Simulation summary

Q: What does HSE06 ΔSCF on r2SCAN+rVV10 geometries give for a Hf atom (in C12H14Hf; bonded to 10 C, and to 2 O of the surface) of the adsorbed product of the step O-H* + O-Hf(MeCp)2(OMe)* → (O)2Hf(MeCp)2* + MeOH (earlier: Hf(MeCp)2Me(OMe) binds at O-H and loses Me as CH4) on surface-hydroxylated m-HfO$_{2}$($\bar{1}$11) (2.3 OH_t and 2.3 OH_br per nm²) (coverage 0.76 per nm²) (remark: its lab check passed, but had no case like this; its calibration, in a metal, may not carry over; the product may have lower forms; less sure for a transition metal in a compound)?
A: The Hf 4f7/2 core ionization energy (relative to the vacuum level of the surface with no adsorbate, calibrated using one experimental peak) is 21.21 eV.

Task: estimate the HSE06 ΔSCF on r2SCAN+rVV10 geometries result for a Hf atom (in Cl3Hf; bonded to 3 Cl, and to 2 O of the surface) of the adsorbed product of the step O-H* + HfCl4 → O-HfCl3* + HCl on α-cristobalite SiO2(101) with 4.9 single silanols per nm² (coverage 0.61 per nm²) (remark: its lab check passed, but had no case like this; its calibration, in a metal, may not carry over; the product may have lower forms; less sure for a transition metal in a compound).
Answer: Hf 4f7/2 core ionization energy (relative to the vacuum level of the surface with no adsorbate, calibrated using one experimental peak) 23.28 eV